* ZrPt2TeSe5 (space group Cm, No. 8): HSEsol (remark: doubtful) conduction-band effective mass 0.41 mₑ
* PtFe2Co3 (space group P3m1, No. 156): DFT-PBEsol incompressibility 226 GPa
* beta-TaNO (space group P21/c), +1.5% shear strain between [001] and [010]: PET-OMat-S (machine-learned potential) strain energy per atom 0.830 meV/atom, τ 1.624 GPa
* carbon dioxide-III (space group Cmce, No. 64): r2SCAN+rVV10 hole effective mass mh* harmonically averaged over directions 2.568 mₑ
* half-Heusler PbPdZr: DFT (LDA) (remark: doubtful: the cell isn't fully relaxed) Hill-averaged shear modulus GH 56.03 GPa, Hill-averaged Young's modulus 147.3 GPa, c11 197.9 GPa, c12 100.0 GPa, c44 61.30 GPa, Poisson's ratio (Voigt–Reuss–Hill average) 0.315
* ordered Sr2InZn3Sn1.5Ge2.5 (space group Fmm2, No. 42), ε_biax = +0.75% in the (001) plane: DFT-PBEsol N(E) within ~0.4 eV of EF 0.225 states/eV per atom, strain energy per atom 0.943 meV/atom, mean in-plane normal stress in the tension-positive convention 0.819 GPa
* CuCdCa2O4 (space group Cmmm, No. 65): SevenNet-l3i5 (machine-learned potential) lowest optical phonon frequency at Γ (imaginary shown as negative) -102.3 cm^-1
* ordered In0.8Ga0.2P (space group I-4, No. 82): DFT-r2SCAN average volume per atom 25 A^3/atom
* AgBaNaGeS4 (space group I-4, No. 82), constrained to the NaBaAgSnS4 lattice: DSH calculated E_gap 3.3 eV
* Ba2Pd2SeS3 (space group Ima2): DFT-HSE06 ΔEf -1.4 eV/atom
* WTiNb2C4 (space group P3m1, No. 156): HSEsol+SOC N(E) within ~0.2 eV of EF 0.412 states/eV per atom
* MoNbSi2C4 (space group P3m1, No. 156): mBEEF average volume per atom 12 A^3/atom